Computed values

Task: estimate the HSE06 result for As in place of Si at the interface of CoSi2(001) on Si(001), sevenfold (1.69×10¹⁴ per cm²) (remark: an idealized interface; the same calculation in r2SCAN failed its lab check).
Answer: electron injection barrier at the contact 0.20 eV and φ_B,p 0.95 eV

Q: What does a dielectric-dependent hybrid + SOC give for a Sr0.5Pb0.5SnO3/Ba0.5Pb0.5SnO3 heterostructure on a (001) KTaO3 substrate (remark: this method failed a lab check: barrier for electrons)?
A: The electron barrier from Sr0.5Pb0.5SnO3 into Ba0.5Pb0.5SnO3 is -0.585 eV.

Q: What does r2SCAN with HSE06 band edges give for a film of Ti3Pt5 on GaSb(100) (remark: this method failed its lab check)?
A: The n-SBH is 0.45 eV and the p-SBH is 0.09 eV.

Q: What does r2SCAN+rVV10 with HSE06 band edges give for the tetragonal TeO2(101)/SiO2(101) (I-42d) interface?
A: The hole barrier from TeO2 into SiO2 is 2.32 eV and the electron barrier from SiO2 into TeO2 is -1.38 eV.

Task: estimate the r2SCAN+rVV10 result for N-ended Ta2N(11−21) (ε-Fe2N structure) covered by La(001) (remark: this method failed its lab check).
Answer: work of separation 2.61 J m-2, W_adh (upper limit 2 × metal surface energy) 1.68 J m-2 and wetting angle 0 deg

Q: What does r2SCAN+rVV10 give for MgTiO3(10−14) (ilmenite structure) covered by Sn(100)?
A: The interface spacing is 2.26 Å.

Task: estimate the r2SCAN+rVV10 result for Cu(001) on ZnWO4(010) (wolframite structure).
Answer: interface spacing 1.95 Å

Q: What does r2SCAN+rVV10 with HSE06 band edges give for the delafossite PtCoO2(01-12)/cubic GaN(110) interface (remark: this method failed a lab check: a barrier's change between two metals on one substrate)?
A: The n-SBH is 1.01 eV and the p-SBH is 1.99 eV.

Q: What does r2SCAN+rVV10 give for a rhombohedral KErS2(10-14)/tetragonal AlInP2(100) [zincblende (110)] junction?
A: The work of separation is 0.76 J m-2, the minimum interfacial distance is 2.35 Å and the interface dipole barrier is -1.56 eV.

Q: What does r2SCAN+rVV10 give for a cubic SrF2(111)/cubic NiAl(111) junction (remark: carriers leaked into the film; an idealized interface; this method failed its lab check)?
A: The clamped-ion inverse interface capacitance is -1.0 m²/F and the added EOT (electronic response only) is -0.3 Å.

Q: What does r²SCAN give for Mn3Pt on amorphous ZrO2 (remark: a learned potential made the glass)?
A: The electrode work function (WF) after interface cleavage is 4.529 eV and the work of adhesion W_ad for rigid separation is 2.570 J m-2.

Task: estimate the r2SCAN+rVV10 result for a cubic Nb3Sn(110)/cubic InAs(110) junction (remark: this method failed a lab check: work of separation).
Answer: work of separation 3.06 J m-2

Q: What does r2SCAN+rVV10 with HSE06 band edges give for the α-W(110)/cubic ScPtSb(110) interface (remark: this method failed a lab check: a barrier's change between two metals on one substrate)?
A: The n-SBH is 0.62 eV and the p-SBH is 0.16 eV.

Q: What does r2SCAN+rVV10 give for a cubic InAs(111)A/trigonal CaMg2As2(0001) junction?
A: The work of separation is 1.14 J m-2, the minimum interfacial distance is 2.66 Å and the interface dipole barrier is 0.60 eV.

Task: estimate the r²SCAN result for a film of Y3Ge5 on GaN(000-1).
Answer: interface energy E_int 0.50 J m-2

Q: What does HSE06 give for B substituting for Si at the C54-TiSi2(311)/Si(111) interface (1.3×10¹⁴ per cm²) (remark: another sort of site lies lower; a nearly equal site gives another shift; the contact is strongly strained; the reference site may not be converged; a lone dopant may differ; an idealized interface; the same calculation in r2SCAN failed its lab check)?
A: The E_seg (from bulk Si) is -0.94 eV, the difference in dopant formation energy, interface minus bulk C54-TiSi2 is -1.90 eV and the E_bulk(C54-TiSi2) − E_bulk(Si) of the dopant is 0.96 eV.